DFT results

Calculations on the band of the bend of CH bonded to two C (mixed with the C-C stretch of CH bonded to two C; the highest in wavenumber of 6 such; one mode per cell) at the reacting site after the step O-H* + SiPh(OMe)3 → O-SiPh(OMe)2* + MeOH on amorphous SiO₂ surface model (OH coverage = 4.1 nm⁻²) (in-plane cell area of 1.5 nm²) with rev-vdW-DF2 (remark: not checked against measurements; one small patch, and a learned potential made the glass; the product may have lower forms) yield an IR intensity per cell from the dynamic dipole normal to the surface of 0.1 km/mol. With r2SCAN+rVV10, we obtain for the band of the antisymmetric B-H stretch of BH2 bonded to two Ge (one mode per cell) at the reacting site after the step BH3(g) → BH2* + H* (at the two atoms of one dimer (bare Ge and bare Ge)) on silicon (001) (clean, 2x1 reconstruction) (in-plane cell area of 2.4 nm²) (remark: not checked against measurements; this method's intensities are noisy on Si and Ge, and weak ones by twofold or more; the product may have lower forms) an IR intensity per cell from the dynamic dipole normal to the surface of 0.1 km/mol. With PBEsol, we obtain for the band of the umbrella of CH3 bonded to N (mixed with the antisymmetric deformation of CH3 bonded to N; 4 modes per cell) at the reacting site after the step N-H* + SiMe2(NMe2)2 → N-SiMe(NMe2)2* + CH4 on β-Si3N4(0001) with 6.0 NH2 and 6.0 NH per nm² (1.5 nm² cell) (remark: not checked against measurements; the product may have lower forms) an IR intensity per cell from the dynamic dipole normal to the surface of 4.6 km/mol.